Compound; Case; Functional; Remark; Result
α-cristobalite SiO2(101) with 2.4 OSiMe3 and 2.4 OH per nm²; reaction O-H* + SiMe3(NMe2) → O-SiMe3* + HNMe2 (first ligand exchange), 1.63 nm² cell; RPBE//r2SCAN+rVV10; r2SCAN+rVV10 missed its lab check on barriers; "E_a from the adsorbed state 1.09 eV; E_TS − E(separated reactants) 2.49 eV; energy barrier of the reverse surface reaction, from adsorbed products 1.83 eV; max(E_j − E_i) over all states i and later states j of the reaction path, including the desorbed state 2.49 eV"
Si(111) surface with each topmost Si atom bonded to one H atom; etch step (*Si)3Si(OH) + HF(g) → (*Si)2SiF(OH) + *SiH (HF breaking the Si-Si back bond), 1.15 nm² cell; RPBE//r2SCAN+rVV10; r2SCAN+rVV10 missed its lab check on barriers; "E_a (from the adsorbed state) 2.01 eV; energy of the transition state with respect to the infinitely separated reactants 1.79 eV; back-reaction barrier 1.78 eV"
adsorbate-free Si(001)-(2×1) with one Ge atom immediately below the reaction site; reaction Si2H6(g) → Si2H5* + H* (dissociative adsorption) at the two atoms of one dimer (bare Si and bare Si), 2.36 nm² cell; r2SCAN+rVV10; this method missed its lab check on barriers; "E_a from the adsorbed state 0.16 eV; E_TS − E(separated reactants) -0.48 eV; reverse barrier height E_b,rev 2.09 eV; overall energy barrier (largest rise from any state to a later one) 0.16 eV"
amorphous Si3N4, surface groups: 4.3 NH2/nm² + 4.3 NH/nm²; "reaction C4H7O2* + H* → nPrCOOH at a full inhibitor layer of butanoic acid (bound by nPrCOOH + NH2* → C4H7O2* + NH3; 4.3 per nm²), 1.16 nm² cell"; optB88-vdW//r2SCAN+rVV10; "r2SCAN+rVV10 missed its lab check on layers' densities and losses; a higher saddle may lie on the way; its edge-sharing tetrahedra may be unusually reactive; one patch of a glass that a learned potential made; the slab has a lower form"; activation energy E_a 2.67 eV